First-principles data

formula & space group & case & method & remark & result \\
\hline
3R-InSe & - & Mn at an interstitial site & r2SCAN+rVV10 & a lower state may be missing & unpaired electron number in the q = +2 state 5; unpaired electron number in the q = +1 state 4; unpaired electron number in the q = 0 state 5; local magnetic moment on the Mn atom in charge state +2, within its PAW sphere 4.43 μB; local magnetic moment on the Mn atom in charge state +1, within its PAW sphere 4.25 μB; local magnetic moment on the Mn atom in charge state 0, within its PAW sphere 4.35 μB \\
HfSiO4 & I41/amd & Ni on Hf's site, charge 0, spin 1, about C1 symmetry, nucleus: Si with 4 O at 1.61 to 1.64 Å, 3.58 Å from the atom with the most spin & HSE06 hybrid DFT & - & spin-up minus spin-down electron count in the atom's Voronoi cell 0.003 electrons; s contribution to the site's PAW-sphere spin magnetisation 0.001 electrons; N$_p$↑ − N$_p$↓ in the atom's PAW sphere 0.002 electrons; d-projected spin magnetization within the atom's PAW sphere 0.001 electrons \\
solid Mg(C13H19N2)2 (C13H19N2 has SMILES CC(C)N=c1cccccc1[N-]C(C)C) & - & molecular crystal, space group P21/c, Z = 4 in the primitive cell & PBE0-D4//rev-vdW-DF2 & the same calculation in rev-vdW-DF2 missed its lab check on differences between like compounds & electronic sublimation energy (no vibrational corrections) 142.2 kJ/mol; ΔH$_{sub}$(298 K) estimated as ΔE$_{static}$ − 2RT 137.2 kJ/mol; D4 contribution to ΔE$_{sub}$ (static) 165.6 kJ/mol \\
otherwise adsorbate-free GaN(10$\bar{1}$0) surface & - & reaction NH3(g) + Cl* → NH2* + HCl(g) (exchange with a surface group; the molecule's H atom bonds to the surface group's Cl atom, and the rest of the molecule stays on the surface) at a surface Ga atom, adjacent N-H group, surface supercell of 1.32 nm² & RPBE//r2SCAN+rVV10 & not checked against measurements & E$_{ads}$ before reaction (negative = bound) -1.22 eV; ΔE$_{rxn}$ from the separated reactants to the separated products 1.42 eV; energy change from separated reactants to products still adsorbed on the surface 1.27 eV; E$_{des}$ of the gaseous product 0.16 eV \\
SiO$_2$ (amorphous, surface OH: 4.1 nm⁻²) & - & band of the Hf-Cl stretch of Cl bonded to Hf (mixed with the torsion of OH bonded to Si; 2 modes per cell) at the reacting site after the step O-H* + HfCl4 → O-HfCl3* + HCl, A$_{cell}$ = 1.5 nm² & rev-vdW-DF2 & not checked against measurements; one small patch, and a learned potential made the glass; the product may have lower forms; less sure, as it couples to atoms that were held & out-of-plane IR intensity per cell 27 km/mol \\
the aqueous equilibrium [As(C6H4O2)(OH)] ⇌ [AsO(C6H4O2)]⁻ + H⁺ & - & ligand, in any protonation state: catecholate & ωB97M-V/SMD//B3LYP-D4 with 12 explicit outer waters & this method missed its lab check; the method's mean absolute error on like measurements is 1.6 log units & ionisation constant pKa at 25 °C 6.2; standard Gibbs free energy change for the reaction at 25 °C 35.2 kJ/mol \\
transition state of the gas-phase oxidative addition MoCp2 + GeH4 → MoH(GeH3)Cp2 & - & singlet pathway & ωB97X-D3(BJ) & spin-contaminated & distance between the Ge and H atoms of the bond being broken 1.55 Å; MBO of the breaking Ge–H bond 0.85; d(Mo–Ge) of the forming bond 3.58 Å; Mo–Ge Mayer bond order (forming bond) 0.12; d(Mo–H) of the forming bond 2.40 Å; Mo–H Mayer bond order (forming bond) 0.10 \\
the aqueous cleavage of the Si-O bond of Si(OH)F2-OH by F⁻ with NH4⁺ & - & 3 further explicit waters, etchant at 1 mol/L, its parts already together, associative path & ωB97M-V/C-PCM//B3LYP-D4 & this method missed its lab check; the change with temperature is unreliable & log10 of the per-bond transition state theory rate in s⁻¹ at 80 °C with 1 M preformed etchant complex 4.8 \\